{"compound": "Imm2 Cu2GeTe3(010) on F-43m CdS(110)", "method": "r2SCAN+rVV10", "shortest interatomic distance across the interface [Å]": 2.25, "interface dipole potential [eV]": -0.51}
{"compound": "ZrOs on InGaP2(001)", "method": "r2SCAN meta-GGA", "γ_int [J/m²]": 0.38}
{"compound": "a-HfO2 covered by crystalline AuW, with 2 interfacial O atoms per nm²", "method": "r2SCAN meta-GGA", "remark": "a learned potential made the glass; this method failed its lab check", "effective metal work function [eV]": 4.648}
{"compound": "Si0.75Ge0.25/Si(110) heterostructure with an interfacial Ge or Si atom replaced by Sb", "system": "incorporated dose: 0.6x10^14 at/cm2", "method": "r2SCAN meta-GGA", "remark": "the alloy is an ordered stand-in", "segregation energy relative to bulk silicon [eV]": -0.02, "impurity segregation energy (interface minus bulk Si0.75Ge0.25) [eV]": 0.02}
{"compound": "hexagonal Si3N4(10-10)/HfSe3(101) stack", "method": "r2SCAN+rVV10", "work of separation [J/m²]": 0.94, "shortest interatomic distance across the interface [Å]": 2.29, "interface dipole potential [eV]": 0.75}
{"compound": "rhombohedral Ga2O3(10-11)/BaO2(001) stack", "method": "r2SCAN+rVV10", "work of separation [J/m²]": 0.82, "shortest interatomic distance across the interface [Å]": 1.92, "interface dipole potential [eV]": 1.84}
{"compound": "InGaSb2(100) [zincblende (110)]/AgInTe2(110) heterojunction", "method": "r2SCAN+rVV10 with HSE06 band edges", "remark": "not checked against measurements", "valence-band edge of the film above that of the substrate [eV]": 0.50, "conduction-band edge of the film above that of the substrate [eV]": -0.19}
{"compound": "P42/mnm RuO2(101) on P42/mnm FeF2(101)", "method": "r2SCAN+rVV10", "remark": "this method failed a lab check: work of separation", "work of separation [J/m²]": 2.61}
{"compound": "RhZn on amorphous ZrO2", "method": "r2SCAN meta-GGA", "remark": "a learned potential made the glass", "work function of the metal surface exposed by separating the interface [eV]": 4.233, "unrelaxed work of adhesion [J/m²]": 1.228}
{"compound": "Sc3Pt on amorphous ZrO2", "method": "r2SCAN meta-GGA", "remark": "a learned potential made the glass", "work function of the metal surface exposed by separating the interface [eV]": 3.179, "unrelaxed work of adhesion [J/m²]": 4.358}
{"compound": "a-ZrO2 covered by crystalline W3Ta, with 7 interfacial O atoms per nm²", "method": "r2SCAN with HSE06 band edges", "remark": "a learned potential made the glass; doubtful", "barrier height Φ_Bp [eV]": 3.614}
{"compound": "a-AlGaO3–GaAs interface", "method": "dielectric-dependent PBE0", "remark": "a learned potential made the glass; this method failed its lab check", "calculated band gap of the dielectric [eV]": 5.827}
{"compound": "Na on AlP(001)", "method": "r2SCAN with HSE06 band edges", "remark": "this method failed a lab check: a barrier's change between two contacts on one III–V crystal; this method failed a lab check: a barrier's change between two nitrides or other such compounds on Si or Ge", "barrier height Φ_Bn [eV]": 0.83, "barrier height Φ_Bp [eV]": 1.43}
{"compound": "Nb5N6(0001)/GeF2(101) stack", "method": "r2SCAN+rVV10", "shortest interatomic distance across the interface [Å]": 1.97, "interface dipole potential [eV]": -0.40}
{"compound": "CoSi on Si(100), with segregated Bi", "method": "r2SCAN meta-GGA", "γ_int [J/m²]": 1.63}
{"compound": "NiCl2(0001)/BaTe(100) stack", "method": "r2SCAN+rVV10", "work of separation [J/m²]": 0.26, "shortest interatomic distance across the interface [Å]": 3.52, "interface dipole potential [eV]": 0.56}
{"compound": "monolayer MoSi2N4 on CuZn(110)", "method": "r2SCAN+rVV10", "rigid work of separation [J/m²]": 0.348, "interlayer distance [Å]": 3.433, "work function Φ of the contact [eV]": 4.860, "shift of the vacuum level caused by the 2D overlayer [eV]": -0.503}
{"compound": "nitrogen impurity on the Si site at the C49 TiSi2(131)/Si(111) interface", "system": "incorporated dose: 1.3x10^14 at/cm2", "method": "r2SCAN meta-GGA", "remark": "another sort of site lies lower; a nearly equal site gives another shift; an idealized interface; this method failed its lab check", "interfacial substitutional (Si site) energy offset from the main interface site [eV]": 0.00, "energy difference between the substitutional Si site in the first atomic layer of C49-TiSi2 and the main interface site (former minus latter) [eV]": 0.13, "−E_seg for a dopant on the Si site in bulk C49-TiSi2, with E_seg = E(main interface site) − E(bulk) [eV]": 1.48, "relative energy of the interstitial in the interior of C49-TiSi2, with the main interface site as zero [eV]": 1.29}
{"compound": "Hf3Si2(111)/RbTbS2(10-11) stack", "method": "r2SCAN+rVV10 with HSE06 band edges", "remark": "this method failed a lab check: a barrier's change between two metals on one substrate; 4f levels left out", "barrier height Φ_Bn [eV]": 0.22, "barrier height Φ_Bp [eV]": 2.90}
{"compound": "Co2FeSi(110)/CoAl2O4(110) stack", "method": "r2SCAN+rVV10 with HSE06 band edges", "remark": "this method failed a lab check: a barrier's change between two metals on one substrate", "barrier height Φ_Bn [eV]": 2.80, "barrier height Φ_Bp [eV]": 2.28}
{"compound": "Hf2S(0001)/Mg4Nb2O9(0001) stack", "method": "r2SCAN+rVV10", "remark": "this method failed a lab check: work of separation", "work of separation [J/m²]": 2.63}
{"compound": "Ta4AlC3(0001)/WS2(0001) stack", "method": "r2SCAN+rVV10 with HSE06 band edges", "remark": "this method failed a lab check: a barrier's change between two metals on one substrate", "barrier height Φ_Bn [eV]": 0.53, "barrier height Φ_Bp [eV]": 0.97}
{"compound": "largely disordered La on amorphous HfO2 with 7 O/nm² between them", "method": "r2SCAN meta-GGA", "remark": "a learned potential made the glass", "work function of the metal surface exposed by separating the interface [eV]": 2.793}
{"compound": "Ge_Ga at the Au(001)/β-Ga2O3(100) interface", "system": "incorporated dose: 2.83x10^14 at/cm2", "method": "HSE06 hybrid DFT", "remark": "a lone dopant may differ; an idealized interface; the same calculation in r2SCAN failed its lab check on Si and Ge", "Schottky barrier height for electrons [eV]": 0.65, "Φ_Bp [eV]": 3.53}